Calculated properties

r²SCAN run on elemental ruthenium (space group P63/mmc), O_i–P_Ru defect pair, 96-atom host supercell, defects separated by 3.31 Å, no host atom adjacent to both, 4 ruthenium atoms next to the oxygen (remark: not checked against measurements) finished: pair binding energy (positive when binding is favorable) = 0.075 eV
optB88-vdW//rev-vdW-DF2 run on the reaction SiCl* + H* → HCl* + Si* on Ni-terminated δ-Ni2Si(100) (axes b < a < c) precovered with 15.3 Si per nm², 1.05 nm² cell (remark: the same calculation in rev-vdW-DF2 missed its lab check on clean surfaces' barriers; the barrier may be too high, as the path starts above the reactants' lowest state) finished: transition-state energy relative to the separately adsorbed products = 0.47 eV
r2SCAN+rVV10 run on beryllium and hafnium co-doped AlN, rocksalt phase, at 8.33% and 8.33% of the cation sites, respectively, zero external stress, random alloy modelled by one Al40Be4Hf4N48 SQS finished: CN_eff(Al) = 5.9, mean bond length at Al sites = 2.028 angstrom, CN_eff(Hf) = 5.9, mean bond length at Hf sites = 2.125 angstrom, CN_eff(Be) = 3.1, mean bond length at Be sites = 1.782 angstrom
RPBE on r2SCAN geometries run on amorphous Mo2C with one added Nb atom, starting positions at the largest voids, after relaxation, mean over sites (remark: the same calculation in r2SCAN missed its lab check; a learned potential made the glass; single hops understate the barrier to diffusion) finished: min Em (single hop) = 2.49 eV, solution energy at the saddle point of the lowest-barrier hop, relative to bulk Nb = 3.02 eV
binary-encounter-Bethe (BEB) theory on Hartree-Fock orbitals with an ωB97M-V threshold run on gaseous MoCl5(OSiMe3), name: pentachloro(trimethylsiloxo)molybdenum (remark: not checked against measurements) finished: rate coefficient for ionization by electron impact (Maxwell–Boltzmann distribution, k_BT_e = 2 eV) = 5.4e-16 m³/s, rate coefficient for ionization by electron impact (Maxwell–Boltzmann distribution, k_BT_e = 3 eV) = 5.1e-15 m³/s, rate coefficient for ionization by electron impact (Maxwell–Boltzmann distribution, k_BT_e = 5 eV) = 3.7e-14 m³/s, rate coefficient for ionization by electron impact (Maxwell–Boltzmann distribution, k_BT_e = 10 eV) = 2.1e-13 m³/s
ωB97M-V/SMD//B3LYP-D4 with no outer waters run on Y(C6H4O2)2(H2O)4⁻ (aq), square antiprismatic, singlet, ligand bound by 4 phenolic O; ligand, in any protonation state: catecholate finished: IAO net charge q(Y) = 1.33 e, mean intrinsic atomic orbital charge per catecholate ligand = -1.38 e, average H2O ligand charge (IAO) = 0.11 e, most positive IAO partial charge among the hydrogen atoms = 0.428 e
r²SCAN run on an O vacancy holding one H in amorphous In-W-Zn oxide (In:W:Zn = 3:1:2), charge +1, with H bonded to In at 1.75 Å, and 2.61 Å from the nearest O (remark: a learned potential made the glass; this method's wavenumbers just missed their lab check) finished: highest harmonic vibrational frequency of H = 1648 1/cm, Bader atomic charge of H = -0.39 e
GGA-PBEsol run on (101) surface of α-cristobalite SiO2 with 4.9 Q³ silanols/nm², band of the torsion of OH bonded to Si (one mode per cell) at the reacting site after the step Hf-O-H* + AlMe3 → Hf-O-AlMe2* + CH4 (earlier: HfCl4 binds at O-H and loses Cl as HCl, then H2O replaces the grafted group's Cl with OH, releasing HCl (three times)), cell area 1.6 nm² (remark: not checked against measurements; the product may have lower forms; rough, from few k-points) finished: in-plane IR intensity per cell (x + y) = 210 km/mol
r²SCAN run on MgZnO2 (space group Pmc21), Pd_{i} center, ordered alloy (remark: this charge state isn't settled) finished: palladium Bader net charge at a total defect charge of +2 = 0.80 e
HSE run on 4H-SiC (space group P63mc), Mg on Si's site next to vanadium (V, which isn't a vacancy) on Si's site, 4H polytype, charge +1, spin 1, on the hexagonal site of Si and the quasi-cubic site of Si, about Cs symmetry, nucleus: V with 4 C at 1.82 to 1.97 Å, part of the defect, 3.82 Å from the atom with the most spin (remark: transition-metal guests' couplings missed their lab check) finished: ⁵¹V principal hyperfine parameter Aii closest to zero = 1.07 MHz, A(⁵¹V) principal value (second largest in magnitude) = 2.28 MHz, largest-magnitude principal value of the ⁵¹V hyperfine tensor = 3.84 MHz, core-polarization contribution to the isotropic ⁵¹V hyperfine coupling constant = 2.08 MHz
LDA run on wurtzite Al0.67Sc0.33N with Y on 16.7% of the cation sites, (0001) film at -3% biaxial strain, one quasi-random Al24Sc16Y8N48 cell, lowest unconstrained path found for polarization reversal in 48 formula units (remark: not checked against measurements) finished: energy barrier for polarization reversal = 56.7 meV per formula unit
HSE run on H interstitial near the m-ZrO2(001)/a-SiO2 interface, depth of 0.4 Å in amorphous SiO2 from interface 1, 1 O neighbor(s) in charge state +1, 2 Zr neighbor(s) in charge state -1 (remark: one site in one model; a metastable level; the H stays a proton, with its electrons on the stack's own atoms; its depth differs with its charge; this method missed its lab check; includes rebonding) finished: optical charge-transition level (-1 → 0) above EV of m-ZrO2 = 0.68 eV, relaxation energy after the vertical transition from charge -1 to 0 = 2.80 eV, configuration coordinate displacement ΔQ for the 0/-1 transition = 5.0 amu^½ Å
binary-encounter-Bethe (BEB) theory on G0W0 levels//ωB97X-D3(BJ) run on gaseous BH(NMe3), name: hydrido(trimethylamine)boron (remark: not checked against measurements; a ground state's spin is unsure) finished: rate coefficient for ionization by electron impact (Maxwell–Boltzmann distribution, k_BT_e = 2 eV) = 2.1e-15 m³/s, rate coefficient for ionization by electron impact (Maxwell–Boltzmann distribution, k_BT_e = 3 eV) = 8.5e-15 m³/s, rate coefficient for ionization by electron impact (Maxwell–Boltzmann distribution, k_BT_e = 5 eV) = 3.3e-14 m³/s, rate coefficient for ionization by electron impact (Maxwell–Boltzmann distribution, k_BT_e = 10 eV) = 1.2e-13 m³/s
GGA-PBEsol run on hydroxylated m-HfO2(-111) surface (OH coverage: 2.3 nm⁻² terminal, 2.3 nm⁻² bridging), band of the Hf-O stretch of OH bonded to Hf (one mode per cell) at the reacting site after the step (O)2HfCl2* + H2O → (O)2HfCl(OH)* + HCl (earlier: HfCl4 binds at O-H and loses Cl as HCl, then the grafted group loses Cl as HCl to another O-H), cell area 1.3 nm² (remark: the product may have lower forms) finished: mean length of the bonds involved in the stretch = 2.044 angstrom
HSE run on GaAlSb2 (space group P-4m2), K_{Al} center, ordered alloy finished: d_min(K–Sb), q = 0 = 3.03 angstrom, distance of the K atom from the lattice site, charge 0 = 1.15 angstrom, d_min(K–Sb), q = -1 = 3.00 angstrom, distance of the K atom from the lattice site, charge -1 = 1.13 angstrom, d_min(K–Sb), q = -2 = 3.08 angstrom, distance of the K atom from the lattice site, charge -2 = 1.21 angstrom
r2SCAN ΔSCF on r2SCAN+rVV10 geometries run on bare W(110), C atom (bonded to 3 H and C; one of 3 alike) of intact adsorbed NEt3, coverage 0.88 per nm² (remark: not checked against measurements; the hole is probably overscreened in this small cell; a charge-transfer final state, so the main line may lie higher) finished: core-level C 1s binding-energy shift (relative to C bonded to 3 H and C in gaseous NEt3, after adding the adsorbate-free surface's work function) = 0.21 eV, final-state (screening) part of the C 1s shift (relative to C bonded to 3 H and C in gaseous NEt3, after adding the adsorbate-free surface's work function) = -1.67 eV
PBE0-D3(BJ)/SMD//B3LYP-D4 run on splitting of the germanium model compound GeH2(GeH3)-GeH3 at the Ge-Ge bond by the OH⁻ anion in water, 1 additional explicit water molecule(s), etchant 1 mol/L, direct mechanism without adduct (remark: this method missed its lab check; with so few waters the barrier may be far off; ωB97M-V's barriers for Ge and SiGe are far above those from measured etch rates) finished: ΔG‡(25 °C, largest rise from reactants or any earlier minimum) = 87.5 kJ mol⁻¹, log10 k (Eyring, per bond, k in s⁻¹, 25 °C, 1 M etchant) = -2.5
HSE run on hexagonal boron nitride, Si_{B}-v_{N} associate, at the measured lattice, charge -1, spin 1/2, about C2 symmetry, nucleus: N with 3 B at 1.40 to 1.44 Å, 2.76 Å from the atom with the most spin, mean of 2 alike finished: ¹⁴N Fermi contact hyperfine constant = 2.83 MHz, dipolar hyperfine coupling T of ¹⁴N (A∥ = A_iso + 2T) = 1.29 MHz, ¹⁴N nuclear quadrupole coupling constant = 0.60 MHz, asymmetry parameter η = 0.85, spin-up minus spin-down electron count in the atom's Voronoi cell = 0.018 electrons, PAW-sphere s spin population of the atom = 0.001 electrons
one-shot HSE06 on r2SCAN+rVV10 orbitals and geometries run on Pca2_1 Hf0.5Zr0.5O2 (111) slab in vacuum (10 cation layers), polar direction c, Hf/Zr/Hf/Zr plane sequence, per 45 Å² cell the positive face gains 1 F⁻ and the negative face has as many O replaced with F (remark: not checked against measurements) finished: γ_surf (mean of both faces, relative to the crystal and free HF and H2O at 0 K) = 0.8 J m⁻², formation energy relative to bulk monoclinic P21/c and gas-phase HF and H2O at 0 K = 175.2 meV per cation, ΔE_bulk of the parent phase relative to the m-phase (P21/c) = 66.1 meV per cation, energy change ΔE on adding charges to the faces of the bare film by uptake of HF and loss of H2O (per pair, negative when favoured) = -3.724 eV, shift in bulk-based ionization potential from the bare-slab value (averaged over both surfaces) = 0.10 eV
PBEsol at r2SCAN's lattice run on monoclinic zirconium(IV) oxide (space group P21/c), Mg_{Zr}-N_{O} associate, net charge +3, oxygen site of coordination number 3, defect symmetry C1 finished: average distance between the defect N atom and 2 neighboring O atoms = 1.274 angstrom
r²SCAN run on amorphous oxide of In and Zn in the atomic ratio 2:1, In atom (with a share of the trapped electrons; neighbours O at 2.14, 2.18, 2.21 and 2.33 Å; nearest metal In at 2.94 Å; 1.91 Å from the defect) at an O vacancy (charge 0; the missing O was bonded to 2 In and 1 Zn; nearest metals In at 1.5 Å, In at 1.9 Å, Zn at 2.1 Å, Zn at 3.6 Å and In at 3.6 Å) (remark: a learned potential made the glass; includes a lasting rearrangement of the glass) finished: number of s electrons gained within the atom's sphere on introducing the defect = 0.14
RPBE//rev-vdW-DF2 run on Ni(dmap) adsorbed on Ni/Si-terminated NiSi(111) precovered with 13.0 Si per nm², 1.54 nm² cell, dmap: 1-dimethylamino-2-propoxide (remark: the same calculation in rev-vdW-DF2 missed its lab check on clean surfaces; the surface itself rearranges; the search may have missed a lower arrangement of the layer) finished: formation energy (reference states: Ni(s), CH4(g), H2O(g), NH3(g), H2(g)) = 3.88 eV
PBE0-D3(BJ)/SMD//B3LYP-D4 run on the aqueous cleavage of the In-N bond of InCl2(H2O)-NHIn(OH)2(H2O) (a cluster model of InN) by OH⁻, 3 further explicit waters, etchant at 1 mol/L, hydrolysis (remark: this method missed its lab check; the change with temperature is unreliable; the metal has fewer neighbors than in many solids, so may react far more easily than its film; the metal may hold too few waters; ωB97M-V's barriers on metals are below measured ones; forms with a further bridge, which can be much lower, were left out) finished: log10 k (Eyring, per bond, k in s⁻¹, 80 °C, 1 M etchant) = 4.7
PBE0-D3(BJ) on r2SCAN+rVV10 geometries run on amorphous ZnSnO3, one Ne atom, at one cell's bottleneck, in a ring of 2 Sn, 4 Zn and 6 O atoms, centred 1.44 Å from the nearest atom of the undisturbed glass, closest contact Ne to O 2.18 Å (remark: not checked against measurements; a learned potential made the glass; bonds of the glass change; the energy may include a settling of the glass) finished: Ea for diffusion (highest transition state on the easiest route through the glass vs. the most stable site) = 2.32 eV
r²SCAN run on amorphous In-Ga-Zn-O (In:Ga:Zn = 3:1:1), In atom (bonded to 6 O; 2.81 Å from the defect) at interstitial H (charge -1; as a hydroxyl; nearest metals In at 2.3 Å, Zn at 2.3 Å, Zn at 2.6 Å, In at 2.7 Å and In at 2.8 Å) (remark: such values missed their lab check, which had only other elements; a learned potential made the glass; it may ionize in a larger cell; metals trap two of the electrons, and in HSE06 such forms are almost never as stable as charge +1) finished: nuclear quadrupole interaction constant C_Q(¹¹⁵In) = 166 MHz, electric field gradient asymmetry parameter = 0.82
r2SCAN+rVV10 run on Na/Al co-substituted wurtzite ZnO with cation-site fractions of 8.33% Na and 8.33% Al, cell relaxed to zero stress, single Zn40Na4Al4O48 SQS, lowest-energy polarization inversion path found with no imposed uniformity, 48 f.u. finished: V‡ per cation site = 24.01 Å3, c/a ratio at the saddle point = 1.601, theoretical band gap (at the transition state) = 1.3 eV
HSE06 on r2SCAN+rVV10 geometries run on bilayer of MoSiGeN4 (N-Si-N-Mo-N-Ge-N from the bottom) on MoSiGeN4 (N-Ge-N-Mo-N-Si-N from the bottom) in AbBcBbA CbBaBbC stacking, site order: bottom to top, uppercase = anion (remark: not checked against measurements) finished: theoretical band gap = 1.9 eV
r2SCAN+rVV10 run on organosilicate glass (SiCOH) with one methyl group to each Si (modelled as Si22C22O33H66), reaction Si-CH3 + HBr → Si-Br + CH4 of one molecule with one Si-CH3 bond, at one 1.84 Å bond picked as typical, with the attacked Si bonded to O at 1.62, O at 1.63, O at 1.63 and C at 1.84 Å, and the leaving C to 3 H and 1 Si at angles of 111°, 111° and 111° to the bond, with the molecule beside it, before it reacts (remark: the glass is a bond-switching model) finished: Bader effective charge of the Si being attacked = 3.16 e, Bader charge on the leaving C atom = -0.75 e, net Bader charge on the reacting molecule's Br = -0.27 e, QTAIM charge of the transferred H atom = 0.26 e
LC-ωPBE-D3(BJ)/SMD//B3LYP-D4 run on HCl + AlCl2(AsH2)(H2O) → AsH3 + AlCl3(H2O) (in water), non-ionized species at 1 mol·L⁻¹ in pure water, solvent not modeled explicitly (remark: checked against only a few measurements) finished: Gibbs free energy change for the reaction at 25 °C = -102.1 kJ mol⁻¹
PBEsol on r2SCAN+rVV10 geometries run on a free-standing (001) film of 6 cation layers cut from polar orthorhombic (Pca21) Hf0.5Zr0.5O2, polar axis c, Hf and Zr in alternate planes, 1×2 cell, with 2 × (OH⁻ added on the positive face and H⁺ added on the negative face), doped with 2 Lu for Hf and 1 O vacancy per 53 Å² cell, dopants in the outermost cation layer at the polarization's positive face (remark: not checked against measurements; includes a lasting rearrangement of the host) finished: E_sol(Lu), bixbyite Lu2O3 consumed, monoclinic HfO2 released = -0.093 eV per Lu
rev-vdW-DF2 on r2SCAN+rVV10 geometries run on one Cd atom on free-standing monolayer 1H-WSe2 with two neighbouring Se vacancies in the upper face (remark: the same calculation in r2SCAN+rVV10 missed its lab check) finished: Eb at the lowest-energy site, relative to the free atom (positive = bound) = -0.03 eV, transition-state energy for penetration relative to the free atom = 4.03 eV, energy at the most stable site relative to an adatom on the pristine sheet = 0.19 eV, saddle-point energy for permeation through the sheet, relative to an adatom on the pristine sheet = 4.19 eV
r²SCAN run on beta-Ga2O3 (space group C2/m), Zr on Ga's site next to interstitial O, charge -1, on the Ga site with 6 O at 1.94 to 2.07 Å finished: QTAIM charge of a single O atom 1.0 Å away from the defect centre = -1.26 e, O Bader charge (mean of 2 atoms, 1.9 Å from defect centre) = -1.30 e, Ga Bader charge (mean of 2 atoms, 2.3 Å from defect centre) = 1.95 e, QTAIM charge of a single O atom 2.4 Å away from the defect centre = -1.34 e, QTAIM charge of a single O atom 2.6 Å away from the defect centre = -1.32 e, QTAIM charge of a single O atom 2.8 Å away from the defect centre = -1.31 e